| Crystal | Space group | Case | Theory | Remark | Electron band mass [m_0] | lab value |
|---|---|---|---|---|---|---|
| HgZn4S5 | R3m | +1.2% shear strain between [0001] and [11-20] | DFT (PBE) | doubtful | 0.14 | - |
| HfTiO4 | Pmmn | - | DFT (PBEsol) | - | 0.92 | - |
| Ga4TeSeS2 | - | sheet, +4% biaxial strain in its plane | DFT (r2SCAN) | - | 0.20 | - |
| CdZn4S5 | R3m | +2.25% uniaxial strain along [0001] | DFT (PBEsol) | - | 0.16 | - |
| orthorhombic SiSe2 | Ibam | +1.5% biaxial strain in the (001) plane | DFT (LDA) | doubtful: it relaxed to a cell whose proportions differ from the given one's by over 8% | 0.52 | - |
| rutile TiO2 | P4_2/mnm | +5.4% shear strain between [110] and [001] | DFT (PBEsol) | doubtful | 0.82 | unstrained TiO2 (anatase, I41/amd): electron mass 1 m_e (smallest effective mass, slightly oxygen-deficient) |
| TlKMnF4 | I4mm | - | DFT (r2SCAN) | - | 0.67 | - |
| SnSi3O8 | C2 | - | PBEsol+U | - | 0.81 | - |
| Mg2Ga2O5 | P2_1/m | - | DFT (PBE) | - | 0.33 | - |
| SrAl2HfO6 | R32 | - | SCAN | - | 0.69 | - |
| PbHgSSe | Pmm2 | - | DFT (PBE) | doubtful: the gap is so narrow that the bands may be inverted | 0.25 | - |
| cubic Cs3Sb | - | -2% uniaxial strain along [110] | DFT (r2SCAN) | - | 0.23 | - |
| Y7AlN8 | Cm | - | DFT (LDA) | - | 0.50 | - |
| HfSiC2 | P6_3mc | +1.6% biaxial strain in the (0001) plane | DFT (PBE) | - | 0.56 | - |
| GeC3O8 | C2 | +1% uniaxial strain along [100] | DFT (PBEsol) | - | 0.87 | - |
| Sn3GeSi2N8 | Pm | +2.4% biaxial strain in the (001) plane | DFT (PBEsol) | - | 0.22 | - |